Calculated properties

| Crystal | Space group | Case | Theory | Remark | Result |
|---|---|---|---|---|---|
| Ti$_2$N | P4$_2$/mnm | substitutional silicon impurity at the nitrogen site ($\mathrm{Si_{N}}$) | optB86b-vdW on r2SCAN geometries | not checked against measurements | defect formation energy of dissolved Si, chemical potentials set by bulk Si and N$_2$ 5.58 eV |
| hydrogenated amorphous SiCN with 39 atomic percent hydrogen (simulated as Si$_{36}$N$_{22}$C$_{28}$H$_{54}$) | - | one He atom, site of lowest insertion energy in one supercell, nearest atom of the unperturbed glass 2.82 Å from its center, tightest contact He–H 2.82 Å | PBE0-D3(BJ) on r2SCAN+rVV10 geometries | not checked against measurements; the glass is a bond-switching model | E$_{sol}$ (vs. free gas, < 0 if bound) -0.04 eV |